Computed values

## (110) tetragonal magnesium acetylide surface in P4_2/mnm, #136, 8.3 Å film
PET-MAD-S 1.6 (machine-learned potential) results
surface energy: 0.8 J/m2

## orthorhombic copper zinc silicon sulfide in Pmn2_1, #31, zinc-site germanium, 1 in 4
DFT-PBEsol results
calculated largest eigenvalue gap in the neighborhood of the Fermi level: 1.425 eV
calculated energy separation between the highest filled and lowest empty states: 1.425 eV
observed: undoped Cu2ZnSiS4 (orthorhombic, wurtzite-derived, Pmn21): band gap 3.25 eV

## (010) orthorhombic Ba3CaMg surface in Cmcm, #63, 12.1 Å film
SCAN+rVV10 results
calculated band-gap energy: 0.0 eV

## rhombohedral Ca4IrO6 in R-3c, #167, iridium-site molybdenum, 1 in 4
AK13 results
net spin magnetic moment per cell: 1 Bohr magnetons
largest local magnetic moment (spin contribution): 0.400 Bohr magnetons

## (001) orthorhombic yttrium nickelate surface in Pnma, #62, 5.1 Å film
DFT-PBEsol results
ionization potential (IP): 5.7 eV

## HfVS2Se2, selenium-site tellurium (next to 2 Hf and 1 V) in a sheet, 1 in 12
HSE03 results
average DOS within approximately ±0.4 eV of the Fermi level: 0.171 states/eV per atom
spin polarisation near the Fermi level: 26.34 %
net spin magnetic moment per cell: 7.878 Bohr magnetons
largest local magnetic moment (spin contribution): 1.692 Bohr magnetons

## tetragonal Y4Co4InGa in P4/m, #83
PET-OMat-S (machine-learned potential) results
aggregate shear-wave velocity VS: 2.271 km/s
elastic-constant Debye temperature TD: 282.4 K

## RuNiGaAl in Pmmm, Sn substituting for Al, 25% Sn
r2SCAN+rVV10 results
average DOS within approximately ±0.4 eV of the Fermi level: 0.371 states/eV per atom

## Heusler FeCo2Ge, germanium-site indium, 1 in 8
DFT-PBEsol results
average DOS within approximately ±0.4 eV of the Fermi level: 1.052 states/eV per atom
spin polarisation near the Fermi level: -63.76 %
net spin magnetic moment per cell: 43.52 Bohr magnetons
largest local magnetic moment (spin contribution): 2.841 Bohr magnetons

## cubic indium germanate, germanium-site rhodium, 1 in 8
HSE12s results
remark: doubtful
calculated largest eigenvalue gap in the neighborhood of the Fermi level: 2.182 eV
observed: undoped In2Ge2O7 (C2/m): band gap 4.43 eV

## (100) monoclinic K2Sn3Te5 surface in C2/m, #12, 13.6 Å film
hybrid DFT (HSE06) results
electron affinity (EA): 3.4 eV

## (010) monoclinic ordered In0.5Al0.5Se surface in Cc, #9, 4.3 Å film
PET-OMAD-S (machine-learned potential) results
surface energy: 0.4 J/m2